DFT (LDA) run on Li2BeSnTe4 (I-4, #82) finished: theoretical smallest direct gap = 1.317 eV
r²SCAN+D3(BJ) run on alpha-PtO2 (P-3m1, #164) finished: theoretical smallest direct gap = 2.336 eV
BEEF-vdW run on In6As5N (P31m), +1% biaxial strain in the (10-10) plane finished: lowest optical phonon at the zone centre (negative if imaginary) = 44.18 cm⁻¹
OFR2 run on Fe3Ni2 (C2/m, #12) finished: density of states within about 0.2 eV of the Fermi level = 0.958 states/eV per atom, spin polarisation near the Fermi level = -59.96 %, largest spin moment on one atom = 2.604 μB; vs observed: Fe0.6Ni0.4 (alloy, Fm-3m): ordered moment = 2.44 μB (polycrystal, for Fe, 298 K, disordered, neutron scattering)